First-principles data

crystal; space group; theory; remark; ΔE_mix vs. Pm3̄m Ca₃GaO and Pm3̄m Ba₃GaO [meV/atom]
tetragonal Ba₅CaGa₂O₂; I4/mmm; HSE06; doubtful: the cell and its end members may not have kept one structure; 14.40